Computed values

Crystal; Symmetry; Method; Volume per atom [Å3/atom]
cubic Ca3InO; Pm-3m, #221; LDA; 21.5
orthorhombic Cs2AuBi; Cmcm, #63; PBEsol; 42.4
Sr6Te2SeI6; C2/m; MACE-MPA-0+D3(BJ) (machine-learned potential); 39.8
monoclinic MnCr2Co6Ge3; C2/m, #12; PBEsol; 11.5
cubic V3W5; Im-3m, #229; PBEsol; 14.6
triclinic Cu2Ga4S6IBr; P1, #1; r2SCAN; 22.1
TiSn2TaS8; P2/m; rVV10; 22.3
tetragonal K3InBr4; I4/mmm, #139; HSE06; 37.1
monoclinic Ca4As7P; Cm, #8; PBEsol; 21.7
monoclinic AlIn5P2As3Sb; Pm, #6; r2SCAN; 27.5
tetragonal La2TiN2S2; I4/mmm, #139; HSE06; 17.4
tetragonal Hf4FeSi; P4/mcc, #124; PBEsol; 18.0